Calculated properties

* Sc4HfCd (P4/mmm): WC electronic density of states near the Fermi level (within about 0.2 eV) 1.435 states/eV per atom